At the r2SCAN level, Sc2Ta2N (R-3m, no. 166) shows a calculated energy gap of 0.00 eV.
According to HSE06, Ca4Pd3RhF16 (P-1) has a calculated energy gap of 2.60 eV.
According to r²SCANh, SrSb2 (P21/m, no. 11) has a calculated energy gap of 0.00 eV.
At the r²SCAN+rVV10 level, Mg2Cr2S5 (Cmc21, no. 36) shows a calculated energy gap of 0.87 eV.
According to HSEsol, LiBaInP2 (P21/c, no. 14) has a calculated energy gap of 1.62 eV.
According to r²SCAN+rVV10, Zr2WO7 (Pc, no. 7) has a calculated energy gap of 2.43 eV.
Measurements on Au (Fm-3m) find a band gap of 0 eV (a metal, no gap). According to r2SCAN, face-centered cubic Au has a calculated energy gap of 0.00 eV.
At the r²SCAN+rVV10 level, Ta3Bi5 (P21/m, no. 11) shows a calculated energy gap of 0.00 eV.
At the HSE06 level, Mg8Fe2O11 (C222, no. 21) shows a calculated energy gap of 3.29 eV.
At the HSE06 level, RaCN2 (I4/mcm, no. 140) shows a calculated energy gap of 3.92 eV.
According to r²SCAN+rVV10, Sc2SiTe5 (P-31m, no. 162) has a calculated energy gap of 0.00 eV.
According to r2SCAN, Sr3MnGe4As2 (P-3m1, no. 164) has a calculated energy gap of 0.00 eV.
At the HSE06 level, Ba3SrSc2Os2O12 (Pn-3m) shows a calculated energy gap of 1.67 eV.
At the r2SCAN level, TiV5Ga2 (R3m, no. 160) shows a calculated energy gap of 0.00 eV.
According to r²SCAN+rVV10, Ti(CO3)2 (Pa-3, no. 205) has a calculated energy gap of 2.64 eV.
According to HSE06, Mg2B2O5 (P-1, no. 2) has a calculated energy gap of 7.21 eV.